Compound & Space group & Functional & Remark & Largest local moment [μB] & μ_0M_s [T] & Energy of the lowest non-ferromagnetic order relative to the ferromagnetic state [meV per magnetic atom] \\
\hline
Gd2NH3 & I-42d & r²SCAN & the magnetic order is undecided & 6.85 & 2.03 & 0.0 \\